{"compound": "rhombohedral Ag2TeCl6", "space_group": "R-3", "system": "-0.5% biaxial strain parallel to (11-20)", "method": "r2SCAN+D3(BJ)", "average volume per atom [A^3/atom]": 24.8}
{"compound": "GaB4As3PSb", "space_group": "P1", "system": "-2% biaxial strain in the (100) plane", "method": "r2SCAN meta-GGA", "me* [mₑ]": 0.31}
{"compound": "monoclinic Ga3Al2N4Sb", "space_group": "Cm", "system": "+3% biaxial strain parallel to (001)", "method": "DFT-LDA", "DOS near EF (about ±0.2 eV) [states/eV per atom]": 0.194}
{"compound": "Pd4In3Sn3", "space_group": "Pm", "method": "HSE06 hybrid DFT", "computed band gap Eg [eV]": 0.00}
{"compound": "ZrV2N", "space_group": "Cmmm", "method": "DFT (PBEsol)", "remark": "without LO-TO splitting", "highest phonon wavenumber at q = 0 (without LO–TO splitting) [cm^-1]": 640}
{"compound": "monoclinic MgPb2SnTe3S", "space_group": "Pm", "method": "PET-MAD-S 1.6 (machine-learned potential)", "average volume per atom [A^3/atom]": 30.9}
{"compound": "hexagonal Mn3GeSn2", "space_group": "P6/mmm", "system": "without spin polarization", "method": "r2SCAN meta-GGA", "average volume per atom [A^3/atom]": 16.4}
{"compound": "tetragonal CoPt4", "space_group": "I4/mmm", "system": "+1.6% (001) biaxial strain, out-of-plane dimension fixed", "method": "EAM (force field)", "strain energy Es [meV per atom]": 12.92, "mean biaxial stress (tension positive) [GPa]": 8.738}
{"compound": "Fr4Mg2TeSe3", "space_group": "Cm", "method": "PBEsol0", "computed direct gap Eg,dir [eV]": 3.413}
{"compound": "tetragonal Ni2MnGa", "space_group": "I4/mmm", "system": "15 GPa", "method": "DFT (PBEsol)", "average volume per atom [A^3/atom]": 10.8}
{"compound": "rhombohedral AuVF6", "space_group": "R-3", "system": "[0001] axis strained uniaxially by +2%", "method": "DFT (PBEsol)", "computed direct gap Eg,dir [eV]": 0.733}
{"compound": "tetragonal Ba2Pb4TiO8", "space_group": "I4/mmm", "method": "LAK", "me* [mₑ]": 0.49}